NiAgIn4 in P4/mmm, 1.5 GPa by AM05 => volume 20.8 Å³ per atom
NbTa2Mo in Fm-3m by rev-vdW-DF2 => C44 43.10 GPa, Poisson's ratio (Hill) 0.387, longitudinal sound velocity vl (polycrystalline) 4.633 km/s, polycrystalline shear wave velocity 1.993 km/s, Debye temperature ΘD from the average sound velocity 259.6 K
Ca2AgGa in P4/mmm by PET-OMat-S (machine-learned potential) => formation energy from the elements -0.39 eV atom⁻¹
Cr2Co in Fd-3m, -1% equibiaxial strain in (111) by r²SCAN => unit cell dimension a 6.433 Å, mass per unit volume 8.131 g/cm^3, ⟨dNN⟩ 2.395 Å, minimum first-shell distance around Cr 2.260 Å, longest Cr–neighbour distance in the first coordination sphere 2.289 Å, strain along the (111) plane normal 0.858 %
MgGa2GeN4 in I-42m by BEEF-vdW => electron effective mass 0.19 mₑ
Ti2Ru2C3N in Cmmm, on the lattice of Ti2Nb2C3N by r²SCAN => ⟨dNN⟩ 2.046 Å, mean distance d_avg of the 6 nearest atoms from the Ru site 2.207 Å
Sc2In2S in R-3m, uniaxial [11-20] strain of -0.5% by PET-MAD-S 1.6 (machine-learned potential) => volume 22.3 Å³ per atom
SnGeSi2O8 in Immm by MS2 => calculated lowest direct band-gap energy E_dir 3.095 eV
ZnIn2SSe3 in P1 by r²SCAN => volume 26.7 Å³ per atom
ordered ZnS0.25Se0.5Te0.25 in P3m1 by PET-OMat-S (machine-learned potential) => bulk elastic modulus 53 GPa
ScCuO2 in P-421m by r²SCAN (remark: doubtful) => total (electronic + ionic) dielectric constant 30.8
Sc2CH2 in P-3m1 by PBEsol (remark: without LO-TO splitting) => top zone-centre optical mode 1145 cm⁻¹
VCrB2 in Amm2, at 10 GPa by PBEsol (remark: without LO-TO splitting) => top zone-centre optical mode 852 cm⁻¹
Li3Tl2Br5 in C2/m by PBEsol => relative permittivity εr (electronic contribution, averaged over directions) 4.160, static refractive index n(0) averaged over directions 2.040
Na3Ag2AuF6 in C2/m, -1.6% equibiaxial strain in (001) by HSE06 => calculated lowest direct band-gap energy E_dir 3.395 eV
PdNi2AgIn2 in Cmmm by r²SCAN => volume 17.8 Å³ per atom
NiV in Pm-3m by r²SCAN => electronic density of states near the Fermi level (within about 0.2 eV) 1.139 states/eV per atom, average Fermi velocity 2.936 10⁵ m/s, spin polarization near the Fermi level 8.30 %, highest spin moment of any atom 1.591 Bohr magnetons
Y4ScAl5 in P4/mmm by HSE06 => formation energy from the elements -0.49 eV atom⁻¹
Ge2AlTaO6 in R-3m by r²SCAN => calculated lowest direct band-gap energy E_dir 2.542 eV
HfVW in P3m1 by MACE-MPA-0 (machine-learned potential) => lowest optical-branch frequency at the BZ center (negative for an imaginary mode) 112.4 cm⁻¹
In4AlN5 in R3m by r²SCAN => lowest optical-branch frequency at the BZ center (negative for an imaginary mode) 55.44 cm⁻¹
AlGa3P2Sb2 in C2 by r²SCAN => unit cell dimension a 12.89 Å, b-axis length 5.805 Å, lattice constant c 5.803 Å, mass per unit volume 4.637 g/cm^3, ⟨dNN⟩ 2.448 Å, angle β between the conventional lattice vectors a and c 116.7 degrees
Sr2AuO4 in I4/mmm, fixed Sr2CuO4 cell by HSE06 (remark: without LO-TO splitting) => top zone-centre optical mode 908 cm⁻¹
ordered ZrCuAgIn0.5Al0.5 in P-4m2, fixed Zr2Pd2Ag2InAl cell by r²SCAN => electrical resistivity at 300 K 26.8 micro-ohm cm